Simulation summary

Task: estimate the PBEsol on HSE06 geometries result for the S_O–Ca_Hf pair in monoclinic hafnium oxide in P2₁/c, no. 14 (charge -1, spin 1/2, on the O site with 3 Hf at a mean 2.08 Å, about C1 symmetry, nucleus: Hf with 7 O at 2.05 to 2.25 Å and 1 S at 2.75 Å, 2.75 Å from the atom with the most spin) (remark: this charge is never the stable one; the isotropic part lacks core polarization).
Answer: Hf-177 isotropic HFCC -9.17 MHz and axial part (A∥ − A_iso)/2 of the ¹⁷⁷Hf hyperfine tensor 0.23 MHz